First-principles data

* hydroxylated α-cristobalite SiO2(101) (single silanols, 4.9 OH/nm²), O atom (in a molecule with no bond to the surface; bonded to C and Sb; accepting an H bond from O; one of 3 alike) of intact adsorbed Sb(OEt)3, coverage 0.61 per nm²: r2SCAN ΔSCF on r2SCAN+rVV10 geometries (remark: not checked against measurements) initial-state part of the O 1s shift (relative to O bonded to C and Sb in gaseous Sb(OEt)3) 0.84 eV
* Si(100)-(2×1) with the dangling bond of every dimer atom saturated by one F, O atom (in O2Ru; bonded to Ru) of reacted RuO4 (split into O2Ru (on Si) and 2 × O (on Si)), coverage 0.85 per nm²: r2SCAN ΔSCF on r2SCAN+rVV10 geometries (remark: not checked against measurements; other products may be lower) initial-state term of ΔEB(O 1s) relative to O attached to Ru in RuO4 gas 0.59 eV